{"compound": "aminated monoclinic HfO2(001), with 3.8 bridging NH2 and 3.8 bridging OH per nm²", "system": "surface O atom (bonded to 2 Hf; accepting an H bond from O; 0.7 Å below the adsorbate-free surface's top heavy atom) beside reacted O3 (split into HO2 (with H from the slab, on Hf) and H2NO (with NH2 from the slab, with no bond to the surface)), coverage 0.95 per nm²", "method": "HSE06 ΔSCF on r²SCAN+rVV10 geometries", "remark": "its lab check passed, but had no case like this; the surface is metastable, as it has a lower form; other products may be lower", "O 1s binding energy (referenced to the vacuum level of the adsorbate-free surface, calibrated to one measured line) [eV]": 533.98, "O 1s binding energy shift relative to the substrate peak [eV]": -0.72}
{"compound": "hydroxylated α-cristobalite SiO2(101) (single silanols, 4.9 OH/nm²)", "system": "O atom (in CoHO2; bonded to H and O) of the adsorbed product of the step O-Co(C5H5)* + H2O2 → O-Co(OOH)* + CpH (earlier: CoCp2 binds at O-H and loses Cp as CpH), surface coverage 0.61 nm⁻²", "method": "HSE06 ΔSCF on r²SCAN+rVV10 geometries", "remark": "its lab check passed, but had no case like this; the product may have lower forms", "O 1s binding energy (referenced to the vacuum level of the adsorbate-free surface, calibrated to one measured line) [eV]": 538.61, "O 1s binding energy shift relative to the substrate peak [eV]": 0.66}